Calculated properties

| Formula | Symmetry | Theory | Band gap used in the calculation (HSE06 with spin-orbit coupling) [eV] |
|---|---|---|---|
| HgAg2SiSe4 | I-42m | r²SCAN's bands fitted to HSE06's (with spin-orbit coupling) | 0.90 |